| compound | symmetry | system | theory | shortest interatomic distance to Cr at the core in charge state -1 [angstrom] | Löwdin atomic charge of Cr at the dislocation core (defect charge state -1) [e] | Hirshfeld magnetic moment of Cr at the dislocation core in charge state -1 [μB] | separation between the most favourable binding site and the centre of the dislocation core in charge state -1 [angstrom] | excess Voronoi cell volume in the defect-free core at its preferred segregation site (charge state -1) [%] |
|---|---|---|---|---|---|---|---|---|
| cubic GaAs | No. 216 | substitutional Cr on the Ga site at the Ga core of the undissociated 60° dislocation, Burgers vector 1/2⟨110⟩, line along ⟨110⟩, glide plane (111), core structure: glide set, with a 5/7 ring and a single period, one defect per 16.0 Å of line | r²SCAN | 2.47 | 0.85 | 3.61 | 3.2 | -1.1 |